PBEsol gives a neutral Sc-on-Ir antisite defect (ScIr) in ScTiIrNi (F$\bar{4}$3m) (32-atom supercell, referenced to the pure elements) a defect formation energy of 3.01 eV.
HSE06 gives a neutral vacancy on the Al sublattice (VAl) (next to 4 Sb) in Al$_{5}$Sb$_{3}$Te$_{3}$ (Pmm2) (44-atom supercell, referenced to the pure elements) (remark: doubtful: it includes the strain energy of another functional's geometry) a defect formation energy of 3.66 eV.
PET-OMat-S+D3(BJ) (machine-learned potential) gives a neutral Ag vacancy in CsAgSiAs2 (C2/m) (30-atom cell, from the pure elements) a defect formation energy of 0.57 eV.
r2SCAN gives a neutral vacancy on the Rh sublattice (VRh) (8-fold site) in Y$_{3}$ZrRh$_{4}$ (P4/mmm) (32-atom supercell, referenced to the pure elements) a defect formation energy of 1.72 eV.
PET-OMAD-S (machine-learned potential) predicts that a neutral vacancy on the Te sublattice (VTe) (8-fold site) in Sc$_{7}$As$_{2}$Te$_{2}$ (Imm2) (33-atom supercell, referenced to the pure elements) has a defect formation energy of 3.79 eV.
r2SCAN gives a neutral As vacancy (5-fold site) in CsMgInAs2 (C2/m) (30-atom cell, from the pure elements) a defect formation energy of 2.87 eV.
PBEsol gives a neutral C-on-N antisite (site 2 of 3) in Hf2Mo4CN5 (C2) (36-atom cell, from the pure elements) a defect formation energy of 1.51 eV.
PBEsol predicts that a neutral vacancy on the Zr sublattice (VZr) in ZrNbW$_{4}$ (F$\bar{4}$3m) (24-atom supercell, referenced to the pure elements) has a defect formation energy of 5.60 eV.
PBEsol predicts that a neutral vacancy on the I sublattice (VI) (next to 2 Ag) in BaAgI$_{3}$ (C2/m) (30-atom supercell, referenced to the pure elements) has a defect formation energy of 3.25 eV.
r2SCAN+SOC gives a neutral As-on-Ga antisite defect (AsGa) (site 2 of 2) in ordered Ga$_{0.375}$Al$_{0.625}$As (Cm) (64-atom supercell, referenced to the pure elements) (remark: doubtful: it includes the strain energy of another functional's geometry) a defect formation energy of 2.36 eV.
rev-vdW-DF2 predicts that a neutral vacancy on the O sublattice (VO) (site 1 of 6) in ZnO (P3m1) (oxygen-rich, 36 atoms/cell) (remark: doubtful: it includes the strain energy of another functional's geometry) has a defect formation energy of 3.74 eV.
PET-OMat-S (machine-learned potential) predicts that neutral H in an interstitial position (H$_\text{i}$) in YbMgGe (Pnma) (24-atom supercell, referenced to the pure elements) (remark: doubtful: it relaxed to a cell whose proportions differ from the given one's by over 8%) has a defect formation energy of -0.47 eV.
r2SCAN predicts that the neutral Ga self-interstitial (Ga$_\text{i}$) in Ag$_{3}$GaBi$_{3}$S$_{8}$ (R$\bar{3}$m) (30-atom supercell, referenced to the pure elements) has a defect formation energy of -0.94 eV.
optPBE-vdW gives a neutral vacancy on the O sublattice (VO) (site 3 of 3) in Y$_{2}$ZrO$_{5}$ (C2/c) (32-atom supercell, referenced to the pure elements) (remark: doubtful: it includes the strain energy of another functional's geometry) a defect formation energy of 7.09 eV.
PET-MAD-S 1.6 (machine-learned potential) predicts that a neutral Cd-on-Te antisite defect (CdTe) (site 1 of 2) in ordered CdS$_{0.6}$Te$_{0.4}$ (Cm) (30-atom supercell, referenced to the pure elements) has a defect formation energy of 2.87 eV.
HSE06 gives a neutral vacancy on the P sublattice (VP) (site 5 of 7) in Ga$_{7}$AlP$_{7}$As (Cm) (32-atom supercell, referenced to the pure elements) (remark: doubtful: it includes the strain energy of another functional's geometry) a defect formation energy of 3.59 eV.
PBEsol gives a neutral Ge-on-C antisite defect (GeC) (site 2 of 4) in ordered Si$_{0.25}$Ge$_{0.75}$C (Cm) (32-atom supercell, referenced to the pure elements) a defect formation energy of 3.74 eV.
N12 gives a neutral vacancy on the Ga sublattice (VGa) (5-fold site) in Ca$_{2}$Rh$_{4}$InGa$_{3}$ (P$\bar{4}$m2) (30-atom supercell, referenced to the pure elements) (remark: doubtful: it includes the strain energy of another functional's geometry) a defect formation energy of 2.35 eV.
r2SCAN+SOC predicts that a neutral vacancy on the Ag sublattice (VAg) in SrAg$_{2}$BiF$_{8}$ (P$\bar{1}$) (36-atom supercell, referenced to the pure elements) (remark: doubtful: it includes the strain energy of another functional's geometry) has a defect formation energy of 2.02 eV.
PBEsol gives a neutral Nb interstitial in Ca6NbO8 (I4/mmm) (30-atom cell, from the pure elements) a defect formation energy of 3.75 eV.
PET-MAD-S 1.6 (machine-learned potential) gives a neutral Al vacancy (12-fold site) in CoAl6Si2 (P31m) (27-atom cell, from the pure elements) a defect formation energy of 1.39 eV.
HSE06 gives a neutral La vacancy (next to 3 S and 3 Se) in La8AsSe4S3 (R-3m) (32-atom cell, from the pure elements) (remark: doubtful: it includes the strain energy of another functional's geometry) a defect formation energy of 2.27 eV.
SevenNet-0 (machine-learned potential) predicts that a neutral vacancy on the La sublattice (VLa) (next to 6 Ni and 12 Pt) in LaPt$_{4}$Ni (P$\bar{3}$1m) (36-atom supercell, referenced to the pure elements) has a defect formation energy of 5.80 eV.
PBEsol predicts that neutral O in an interstitial position (O$_\text{i}$) in LaThPt$_{4}$Si$_{4}$ (C2/m) (30-atom supercell, referenced to the pure elements) has a defect formation energy of -2.79 eV.